Relaxed structures from a DFT study of a neutral Sb atom on Si's site in clean Si(001)-2×1, strained by −3.0% in its plane

They can include metastable forms and reference structures, such as a clean host or a free molecule. Learned potentials proposed many of the starting structures, and made any amorphous part.

A slab (H32SbSi223, net moment 1 μB), relaxed in r2SCAN+rVV10 with the first 64 atoms held:
256
Lattice="14.9135 0 0 0 14.9135 0 0 0 32.5" pbc="T T F"
H 1.111 1.864 6
H 2.618 1.864 6
H 4.839 1.864 6
H 6.346 1.864 6
H 8.568 1.864 6
H 10.074 1.864 6
H 12.296 1.864 6
H 13.803 1.864 6
H 1.111 5.593 6
H 2.618 5.593 6
H 4.839 5.593 6
H 6.346 5.593 6
H 8.568 5.593 6
H 10.074 5.593 6
H 12.296 5.593 6
H 13.803 5.593 6
H 1.111 9.321 6
H 2.618 9.321 6
H 4.839 9.321 6
H 6.346 9.321 6
H 8.568 9.321 6
H 10.074 9.321 6
H 12.296 9.321 6
H 13.803 9.321 6
H 1.111 13.049 6
H 2.618 13.049 6
H 4.839 13.049 6
H 6.346 13.049 6
H 8.568 13.049 6
H 10.074 13.049 6
H 12.296 13.049 6
H 13.803 13.049 6
Si 0 1.864 6.993
Si 3.728 1.864 6.993
Si 7.457 1.864 6.993
Si 11.185 1.864 6.993
Si 0 5.593 6.993
Si 3.728 5.593 6.993
Si 7.457 5.593 6.993
Si 11.185 5.593 6.993
Si 0 9.321 6.993
Si 3.728 9.321 6.993
Si 7.457 9.321 6.993
Si 11.185 9.321 6.993
Si 0 13.049 6.993
Si 3.728 13.049 6.993
Si 7.457 13.049 6.993
Si 11.185 13.049 6.993
Si 0 0 8.38
Si 3.728 0 8.38
Si 7.457 0 8.38
Si 11.185 0 8.38
Si 0 3.728 8.38
Si 3.728 3.728 8.38
Si 7.457 3.728 8.38
Si 11.185 3.728 8.38
Si 0 7.457 8.38
Si 3.728 7.457 8.38
Si 7.457 7.457 8.38
Si 11.185 7.457 8.38
Si 0 11.185 8.38
Si 3.728 11.185 8.38
Si 7.457 11.185 8.38
Si 11.185 11.185 8.38
Si 1.864 0 9.765
Si 5.593 0 9.771
Si 9.321 0 9.764
Si 13.05 0.001 9.771
Si 1.864 3.728 9.764
Si 5.592 3.728 9.771
Si 9.321 3.728 9.765
Si 13.049 3.728 9.771
Si 1.864 7.457 9.765
Si 5.593 7.457 9.771
Si 9.321 7.457 9.765
Si 13.05 7.457 9.771
Si 1.864 11.185 9.764
Si 5.592 11.185 9.771
Si 9.321 11.185 9.765
Si 13.049 11.184 9.771
Si 1.864 1.864 11.15
Si 9.321 1.864 11.15
Si 1.864 5.593 11.15
Si 9.321 5.593 11.15
Si 1.864 9.321 11.15
Si 9.321 9.321 11.15
Si 1.864 13.049 11.15
Si 5.593 1.864 11.163
Si 13.049 1.865 11.163
Si 5.593 5.593 11.163
Si 13.049 5.593 11.163
Si 5.593 9.321 11.163
Si 13.049 9.321 11.163
Si 5.593 13.049 11.162
Si 9.321 13.05 11.15
Si 13.049 13.049 11.16
Si 0.008 1.864 12.546
Si 3.721 1.863 12.545
Si 7.464 1.864 12.545
Si 11.177 1.864 12.546
Si 0.007 5.592 12.546
Si 3.721 5.593 12.545
Si 7.464 5.592 12.545
Si 11.178 5.593 12.546
Si 0.008 9.321 12.546
Si 3.721 9.322 12.545
Si 7.464 9.322 12.545
Si 11.177 9.321 12.546
Si 0.006 13.048 12.543
Si 3.721 13.05 12.545
Si 7.464 13.049 12.545
Si 11.179 13.05 12.543
Si 3.713 0 13.935
Si 7.466 -0.001 13.934
Si 11.172 -0.001 13.934
Si 0.016 3.729 13.936
Si 3.718 3.728 13.933
Si 7.474 3.728 13.935
Si 11.176 3.729 13.934
Si 0.009 7.456 13.934
Si 3.711 7.457 13.935
Si 7.468 7.457 13.933
Si 11.17 7.456 13.936
Si 0.013 11.186 13.934
Si 3.719 11.186 13.934
Si 7.472 11.185 13.935
Si 11.177 11.187 13.932
Si 0.009 14.911 13.932
Si 5.59 -0.001 15.3
Si 13.048 0 15.301
Si 1.869 3.728 15.35
Si 5.596 3.725 15.296
Si 9.326 3.728 15.35
Si 13.052 3.728 15.301
Si 1.859 7.457 15.35
Si 5.589 7.46 15.296
Si 9.316 7.457 15.35
Si 13.047 7.457 15.301
Si 1.867 11.19 15.346
Si 5.595 11.187 15.3
Si 9.327 11.19 15.346
Si 13.051 11.185 15.301
Si 1.858 14.909 15.346
Si 9.318 14.909 15.346
Si 1.858 1.859 16.743
Si 5.594 1.864 16.68
Si 9.33 1.859 16.743
Si 13.053 1.864 16.682
Si 1.861 5.593 16.75
Si 5.593 5.593 16.671
Si 9.324 5.593 16.75
Si 13.049 5.592 16.68
Si 1.855 9.326 16.743
Si 5.591 9.321 16.68
Si 9.327 9.326 16.743
Si 13.046 9.321 16.682
Si 5.593 13.049 16.683
Si 13.049 13.049 16.68
Si 1.866 13.049 16.751
Si 9.319 13.049 16.751
Si 3.757 1.847 18.094
Si 7.431 1.852 18.094
Si 11.224 1.858 18.105
Si 14.881 1.867 18.109
Si 3.768 5.596 18.097
Si 7.418 5.589 18.098
Si 11.222 5.597 18.106
Si 14.877 5.588 18.106
Si 3.754 9.333 18.094
Si 7.428 9.338 18.094
Si 11.218 9.318 18.109
Si 14.875 9.327 18.105
Si 7.42 13.047 18.109
Si 14.88 13.046 18.102
Si 3.766 13.052 18.109
Si 11.219 13.052 18.102
Si 3.804 -0.001 19.508
Si 7.423 -0.001 19.498
Si 3.737 3.72 19.468
Si 7.419 3.719 19.481
Si 11.232 3.728 19.485
Si 14.843 3.73 19.506
Si 3.766 7.466 19.48
Si 7.448 7.466 19.468
Si 11.255 7.455 19.506
Si 14.867 7.457 19.485
Si 3.762 11.186 19.498
Si 7.381 11.187 19.508
Si 11.219 11.188 19.488
Si 14.839 11.188 19.5
Si 11.259 14.91 19.501
Si 14.879 14.91 19.488
Si 1.848 3.725 20.797
Si 9.324 3.726 20.785
Si 1.862 7.459 20.785
Si 9.337 7.46 20.797
Si 1.845 11.187 20.784
Si 9.305 11.189 20.781
Si 1.88 14.909 20.781
Si 9.34 14.912 20.785
Si 5.567 3.587 20.905
Si 5.618 7.598 20.905
Si 13.023 3.727 20.992
Si 13.076 7.458 20.992
Si 5.561 11.197 20.999
Si 13.018 11.193 20.983
Si 5.624 14.902 20.999
Si 13.081 14.906 20.983
Si 9.333 1.864 22.148
Si 1.853 9.321 22.147
Si 1.861 1.856 22.152
Si 1.826 5.598 22.155
Si 9.359 5.587 22.154
Si 9.324 9.329 22.152
Si 1.864 13.049 22.155
Si 9.32 13.049 22.155
Si 13.051 1.854 22.402
Si 13.049 5.593 22.416
Si 13.048 9.331 22.402
Si 5.592 13.049 22.43
Si 13.049 13.049 22.418
Si 5.598 1.833 22.451
Sb 5.593 5.593 22.497
Si 5.588 9.352 22.451
Si 11.105 1.74 23.695
Si 3.618 1.753 23.715
Si 0.083 1.962 23.695
Si 7.576 1.98 23.709
Si 0.07 5.473 23.721
Si 11.115 5.712 23.721
Si 3.609 9.206 23.708
Si 11.103 9.223 23.695
Si 0.081 9.446 23.694
Si 7.567 9.433 23.715
Si 0.09 12.927 23.707
Si 7.55 12.921 23.712
Si 3.635 13.178 23.712
Si 11.094 13.171 23.706
Si 7.75 5.441 23.853
Si 3.435 5.744 23.853
Si 2.675 3.69 24.536
Si 10.256 3.718 24.494
Si 0.931 7.467 24.492
Si 8.511 7.495 24.535
Si 2.733 11.2 24.453
Si 10.201 11.195 24.463
Si 0.984 14.903 24.463
Si 8.452 14.899 24.453
Si 3.186 0.004 25.249
Si 10.651 0.004 25.236
Si 0.461 3.701 25.247
Si 10.724 7.484 25.246
Si 0.533 11.181 25.237
Si 7.999 11.182 25.25
Si 8.064 3.65 25.332
Si 3.121 7.536 25.331

A slab (H32SbSi223, net moment 1 μB), relaxed in r2SCAN+rVV10 with the first 64 atoms held:
256
Lattice="14.9135 0 0 0 14.9135 0 0 0 32.5" pbc="T T F"
H 1.111 1.864 6
H 2.618 1.864 6
H 4.839 1.864 6
H 6.346 1.864 6
H 8.568 1.864 6
H 10.074 1.864 6
H 12.296 1.864 6
H 13.803 1.864 6
H 1.111 5.593 6
H 2.618 5.593 6
H 4.839 5.593 6
H 6.346 5.593 6
H 8.568 5.593 6
H 10.074 5.593 6
H 12.296 5.593 6
H 13.803 5.593 6
H 1.111 9.321 6
H 2.618 9.321 6
H 4.839 9.321 6
H 6.346 9.321 6
H 8.568 9.321 6
H 10.074 9.321 6
H 12.296 9.321 6
H 13.803 9.321 6
H 1.111 13.049 6
H 2.618 13.049 6
H 4.839 13.049 6
H 6.346 13.049 6
H 8.568 13.049 6
H 10.074 13.049 6
H 12.296 13.049 6
H 13.803 13.049 6
Si 0 1.864 6.993
Si 3.728 1.864 6.993
Si 7.457 1.864 6.993
Si 11.185 1.864 6.993
Si 0 5.593 6.993
Si 3.728 5.593 6.993
Si 7.457 5.593 6.993
Si 11.185 5.593 6.993
Si 0 9.321 6.993
Si 3.728 9.321 6.993
Si 7.457 9.321 6.993
Si 11.185 9.321 6.993
Si 0 13.049 6.993
Si 3.728 13.049 6.993
Si 7.457 13.049 6.993
Si 11.185 13.049 6.993
Si 0 0 8.38
Si 3.728 0 8.38
Si 7.457 0 8.38
Si 11.185 0 8.38
Si 0 3.728 8.38
Si 3.728 3.728 8.38
Si 7.457 3.728 8.38
Si 11.185 3.728 8.38
Si 0 7.457 8.38
Si 3.728 7.457 8.38
Si 7.457 7.457 8.38
Si 11.185 7.457 8.38
Si 0 11.185 8.38
Si 3.728 11.185 8.38
Si 7.457 11.185 8.38
Si 11.185 11.185 8.38
Si 1.864 0 9.764
Si 5.592 0 9.771
Si 9.321 0 9.765
Si 13.049 0.001 9.771
Si 1.864 3.728 9.765
Si 5.593 3.728 9.771
Si 9.321 3.728 9.765
Si 13.05 3.728 9.771
Si 1.864 7.457 9.765
Si 5.592 7.457 9.771
Si 9.321 7.457 9.765
Si 13.049 7.457 9.771
Si 1.864 11.185 9.765
Si 5.593 11.185 9.771
Si 9.321 11.185 9.764
Si 13.05 11.184 9.771
Si 1.864 1.864 11.15
Si 9.321 1.864 11.15
Si 1.864 5.593 11.15
Si 9.321 5.593 11.15
Si 1.864 9.321 11.15
Si 9.321 9.321 11.15
Si 5.593 1.864 11.163
Si 13.049 1.865 11.164
Si 5.593 5.593 11.163
Si 13.049 5.593 11.163
Si 5.593 9.321 11.163
Si 13.049 9.32 11.163
Si 1.864 13.05 11.15
Si 5.593 13.049 11.162
Si 9.321 13.049 11.15
Si 13.049 13.049 11.16
Si 0.008 1.864 12.546
Si 3.721 1.864 12.545
Si 7.464 1.863 12.545
Si 11.177 1.865 12.546
Si 0.007 5.593 12.546
Si 3.721 5.593 12.545
Si 7.464 5.593 12.545
Si 11.178 5.592 12.546
Si 0.008 9.32 12.546
Si 3.721 9.322 12.545
Si 7.464 9.321 12.545
Si 11.177 9.322 12.546
Si 0.006 13.05 12.543
Si 3.722 13.049 12.545
Si 7.464 13.05 12.545
Si 11.18 13.049 12.543
Si 0.013 -0.001 13.934
Si 3.719 0 13.934
Si 7.472 0 13.935
Si 0.009 3.728 13.934
Si 3.711 3.728 13.935
Si 7.467 3.728 13.933
Si 11.17 3.729 13.936
Si 0.016 7.456 13.936
Si 3.718 7.458 13.933
Si 7.474 7.457 13.935
Si 11.176 7.457 13.934
Si 0.008 11.187 13.932
Si 3.713 11.186 13.935
Si 7.466 11.185 13.934
Si 11.172 11.187 13.934
Si 11.177 14.912 13.932
Si 5.595 -0.001 15.3
Si 13.051 0 15.301
Si 1.859 3.728 15.35
Si 5.589 3.726 15.297
Si 13.047 3.728 15.301
Si 1.869 7.458 15.35
Si 5.596 7.459 15.297
Si 9.326 7.457 15.35
Si 13.052 7.457 15.301
Si 1.858 11.19 15.346
Si 5.59 11.187 15.3
Si 9.318 11.189 15.345
Si 13.048 11.185 15.301
Si 1.867 14.909 15.345
Si 9.327 14.909 15.346
Si 9.316 3.728 15.35
Si 1.855 1.859 16.743
Si 5.591 1.864 16.679
Si 9.327 1.859 16.743
Si 13.046 1.864 16.681
Si 1.861 5.593 16.75
Si 5.593 5.593 16.673
Si 9.324 5.592 16.75
Si 13.049 5.593 16.68
Si 1.858 9.326 16.743
Si 5.594 9.321 16.679
Si 9.33 9.326 16.743
Si 13.053 9.321 16.681
Si 5.593 13.049 16.684
Si 13.049 13.049 16.68
Si 1.866 13.05 16.75
Si 9.319 13.049 16.75
Si 7.427 1.847 18.094
Si 3.754 1.853 18.094
Si 11.218 1.867 18.109
Si 14.874 1.858 18.105
Si 3.767 5.59 18.098
Si 7.418 5.596 18.098
Si 11.222 5.588 18.107
Si 14.877 5.597 18.107
Si 3.758 9.338 18.094
Si 7.431 9.332 18.094
Si 11.224 9.327 18.105
Si 14.881 9.318 18.109
Si 3.765 13.048 18.109
Si 11.218 13.046 18.102
Si 7.42 13.051 18.109
Si 14.88 13.052 18.102
Si 3.761 0 19.498
Si 3.767 3.719 19.481
Si 7.449 3.719 19.468
Si 11.255 3.729 19.507
Si 14.868 3.728 19.485
Si 3.736 7.467 19.468
Si 7.419 7.467 19.481
Si 11.231 7.457 19.485
Si 14.844 7.456 19.507
Si 3.804 11.187 19.508
Si 7.424 11.186 19.498
Si 11.26 11.188 19.5
Si 14.881 11.188 19.488
Si 7.381 14.912 19.508
Si 11.218 14.911 19.488
Si 14.839 14.911 19.5
Si 1.844 0 20.785
Si 1.862 3.725 20.785
Si 9.337 3.723 20.798
Si 1.848 7.462 20.798
Si 9.324 7.46 20.785
Si 1.881 11.188 20.782
Si 9.341 11.185 20.785
Si 9.304 14.91 20.782
Si 5.619 3.586 20.905
Si 5.566 7.599 20.905
Si 13.076 3.727 20.992
Si 13.023 7.458 20.992
Si 5.625 11.197 20.998
Si 13.081 11.192 20.983
Si 5.56 14.902 20.998
Si 13.017 14.906 20.983
Si 1.851 1.865 22.152
Si 9.323 1.855 22.157
Si 1.827 5.587 22.151
Si 9.359 5.598 22.151
Si 1.863 9.33 22.157
Si 9.335 9.32 22.152
Si 1.865 13.05 22.152
Si 9.32 13.048 22.152
Si 13.047 1.854 22.403
Si 13.049 5.593 22.414
Si 13.051 9.331 22.403
Si 5.593 13.049 22.428
Si 13.049 13.049 22.416
Si 5.587 1.832 22.452
Sb 5.593 5.593 22.494
Si 5.599 9.353 22.452
Si 0.078 1.735 23.698
Si 7.564 1.749 23.718
Si 3.609 1.983 23.71
Si 11.103 1.966 23.699
Si 11.115 5.477 23.718
Si 0.071 5.708 23.718
Si 0.082 9.219 23.699
Si 7.577 9.203 23.711
Si 3.621 9.436 23.718
Si 11.107 9.449 23.698
Si 3.635 12.924 23.709
Si 11.094 12.931 23.703
Si 0.091 13.167 23.703
Si 7.55 13.175 23.71
Si 3.436 5.444 23.85
Si 7.75 5.741 23.85
Si 0.93 3.714 24.491
Si 8.506 3.687 24.535
Si 2.68 7.499 24.536
Si 10.256 7.471 24.492
Si 0.984 11.191 24.462
Si 8.451 11.197 24.453
Si 2.734 14.902 24.452
Si 10.202 14.908 24.462
Si 10.72 3.708 25.245
Si 0.465 7.477 25.246
Si 3.186 11.187 25.25
Si 10.651 11.188 25.236
Si 0.535 14.91 25.236
Si 8 14.912 25.25
Si 3.121 3.655 25.332
Si 8.064 7.53 25.332

A slab (H32SbSi223, net moment 1 μB), relaxed in r2SCAN+rVV10 with the first 64 atoms held:
256
Lattice="14.9135 0 0 0 14.9135 0 0 0 32.5" pbc="T T F"
H 1.111 1.864 6
H 2.618 1.864 6
H 4.839 1.864 6
H 6.346 1.864 6
H 8.568 1.864 6
H 10.074 1.864 6
H 12.296 1.864 6
H 13.803 1.864 6
H 1.111 5.593 6
H 2.618 5.593 6
H 4.839 5.593 6
H 6.346 5.593 6
H 8.568 5.593 6
H 10.074 5.593 6
H 12.296 5.593 6
H 13.803 5.593 6
H 1.111 9.321 6
H 2.618 9.321 6
H 4.839 9.321 6
H 6.346 9.321 6
H 8.568 9.321 6
H 10.074 9.321 6
H 12.296 9.321 6
H 13.803 9.321 6
H 1.111 13.049 6
H 2.618 13.049 6
H 4.839 13.049 6
H 6.346 13.049 6
H 8.568 13.049 6
H 10.074 13.049 6
H 12.296 13.049 6
H 13.803 13.049 6
Si 0 1.864 6.993
Si 3.728 1.864 6.993
Si 7.457 1.864 6.993
Si 11.185 1.864 6.993
Si 0 5.593 6.993
Si 3.728 5.593 6.993
Si 7.457 5.593 6.993
Si 11.185 5.593 6.993
Si 0 9.321 6.993
Si 3.728 9.321 6.993
Si 7.457 9.321 6.993
Si 11.185 9.321 6.993
Si 0 13.049 6.993
Si 3.728 13.049 6.993
Si 7.457 13.049 6.993
Si 11.185 13.049 6.993
Si 0 0 8.38
Si 3.728 0 8.38
Si 7.457 0 8.38
Si 11.185 0 8.38
Si 0 3.728 8.38
Si 3.728 3.728 8.38
Si 7.457 3.728 8.38
Si 11.185 3.728 8.38
Si 0 7.457 8.38
Si 3.728 7.457 8.38
Si 7.457 7.457 8.38
Si 11.185 7.457 8.38
Si 0 11.185 8.38
Si 3.728 11.185 8.38
Si 7.457 11.185 8.38
Si 11.185 11.185 8.38
Si 1.864 0.002 9.762
Si 5.593 0 9.772
Si 9.321 0 9.764
Si 13.05 0 9.772
Si 1.864 3.728 9.763
Si 5.592 3.728 9.772
Si 9.321 3.728 9.764
Si 13.049 3.728 9.772
Si 1.864 7.457 9.764
Si 5.593 7.457 9.772
Si 9.321 7.457 9.764
Si 13.05 7.457 9.772
Si 1.864 11.184 9.763
Si 5.592 11.186 9.772
Si 9.321 11.185 9.764
Si 13.049 11.185 9.772
Si 1.864 1.865 11.149
Si 9.321 1.864 11.15
Si 1.864 5.592 11.148
Si 9.321 5.592 11.149
Si 1.864 9.32 11.149
Si 9.321 13.05 11.149
Si 1.863 13.05 11.143
Si 5.592 1.864 11.164
Si 13.05 1.864 11.164
Si 5.592 5.592 11.164
Si 13.05 5.592 11.164
Si 5.592 9.321 11.164
Si 9.321 9.321 11.15
Si 13.05 9.321 11.164
Si 5.592 13.05 11.165
Si 13.05 13.05 11.165
Si 0.009 1.864 12.546
Si 3.719 1.864 12.545
Si 7.465 1.863 12.545
Si 11.178 1.864 12.545
Si 0.01 5.591 12.546
Si 3.718 5.593 12.545
Si 7.465 5.592 12.545
Si 11.177 5.593 12.545
Si 0.009 9.321 12.547
Si 3.719 9.321 12.546
Si 7.464 9.321 12.546
Si 11.178 9.322 12.546
Si 0.012 13.05 12.543
Si 7.466 13.049 12.545
Si 3.715 13.051 12.542
Si 11.177 13.051 12.545
Si 0.015 -0.001 13.934
Si 3.705 -0.001 13.934
Si 7.467 -0.001 13.935
Si 11.168 0 13.936
Si 0.02 3.728 13.937
Si 3.715 3.729 13.934
Si 7.474 3.727 13.935
Si 11.177 3.728 13.934
Si 0.013 7.455 13.935
Si 3.708 7.456 13.936
Si 7.466 7.456 13.934
Si 11.169 7.457 13.935
Si 0.022 11.187 13.933
Si 3.711 11.188 13.931
Si 7.475 11.185 13.935
Si 11.176 11.187 13.935
Si 5.595 3.726 15.294
Si 9.327 3.725 15.349
Si 13.055 3.728 15.299
Si 5.586 7.456 15.296
Si 9.316 7.458 15.349
Si 13.047 7.457 15.296
Si 5.59 11.192 15.288
Si 13.058 11.194 15.293
Si 5.584 14.907 15.291
Si 13.05 14.911 15.293
Si 1.859 0.003 15.359
Si 9.316 0 15.353
Si 1.869 3.727 15.357
Si 1.859 7.455 15.357
Si 1.868 11.183 15.357
Si 9.327 11.187 15.352
Si 5.583 1.857 16.667
Si 13.059 1.859 16.673
Si 5.587 5.589 16.674
Si 9.323 5.591 16.745
Si 13.054 5.593 16.678
Si 5.579 9.329 16.662
Si 13.061 9.328 16.666
Si 5.589 13.048 16.677
Si 13.052 13.053 16.68
Si 1.864 1.867 16.764
Si 9.323 1.864 16.754
Si 1.864 5.591 16.759
Si 1.864 9.318 16.759
Si 9.322 9.321 16.75
Si 1.864 13.05 16.755
Si 9.322 13.05 16.754
Si 7.408 1.849 18.089
Si 11.234 1.849 18.097
Si 3.771 1.86 18.113
Si 14.873 1.871 18.117
Si 3.768 5.589 18.111
Si 7.42 5.585 18.093
Si 11.223 5.594 18.099
Si 14.875 5.591 18.113
Si 3.769 9.315 18.109
Si 7.404 9.34 18.082
Si 11.237 9.333 18.088
Si 14.873 9.322 18.111
Si 3.765 13.048 18.107
Si 7.417 13.047 18.101
Si 11.226 13.059 18.106
Si 14.877 13.054 18.109
Si 11.262 0 19.513
Si 14.874 0.004 19.502
Si 3.772 3.726 19.504
Si 7.34 3.714 19.474
Si 11.256 3.721 19.475
Si 14.824 3.734 19.516
Si 3.814 7.45 19.504
Si 7.378 7.468 19.451
Si 11.301 7.468 19.475
Si 14.87 7.455 19.501
Si 3.768 11.182 19.494
Si 7.377 11.187 19.497
Si 11.229 11.19 19.486
Si 14.836 11.189 19.499
Si 3.812 14.908 19.504
Si 7.42 14.907 19.493
Si 9.331 7.608 20.649
Si 9.294 3.568 20.668
Si 1.888 0.003 20.776
Si 1.844 3.723 20.776
Si 1.886 7.458 20.771
Si 1.846 11.184 20.773
Si 9.307 11.209 20.762
Si 9.335 14.911 20.786
Si 13.079 0.011 21.006
Si 5.566 3.719 21.018
Si 13.015 3.732 21.027
Si 5.628 7.446 21.007
Si 13.079 7.452 21.019
Si 5.566 11.181 20.994
Si 13.022 11.191 20.99
Si 5.628 14.907 20.995
Si 1.874 5.592 22.134
Si 1.868 9.32 22.143
Si 9.325 9.362 22.137
Si 1.868 13.049 22.141
Si 9.341 1.833 22.178
Si 1.871 1.863 22.152
Sb 9.353 5.599 22.161
Si 9.324 13.05 22.152
Si 5.615 1.846 22.433
Si 13.036 1.865 22.449
Si 5.598 9.316 22.419
Si 13.054 9.331 22.419
Si 5.603 13.043 22.424
Si 13.051 13.052 22.42
Si 5.611 5.586 22.451
Si 13.05 5.596 22.469
Si 3.649 1.74 23.708
Si 11.074 1.826 23.729
Si 0.097 1.987 23.711
Si 7.569 1.975 23.725
Si 0.12 5.47 23.706
Si 3.632 5.708 23.699
Si 3.639 9.199 23.705
Si 11.092 9.22 23.693
Si 0.099 9.44 23.709
Si 7.565 9.402 23.693
Si 0.098 12.934 23.702
Si 7.558 12.912 23.718
Si 3.64 13.165 23.702
Si 11.099 13.183 23.714
Si 7.452 5.419 23.924
Si 11.2 5.657 23.93
Si 2.737 11.183 24.447
Si 10.193 11.204 24.443
Si 0.999 0.003 24.451
Si 2.748 3.72 24.458
Si 8.456 7.426 24.499
Si 1.007 7.459 24.453
Si 8.472 14.895 24.451
Si 10.403 3.712 24.913
Si 10.667 0.026 25.219
Si 0.55 3.728 25.249
Si 3.206 7.453 25.242
Si 0.539 11.189 25.241
Si 7.998 11.152 25.235
Si 3.199 14.908 25.241
Si 8.027 3.644 25.345
Si 10.657 7.517 25.275
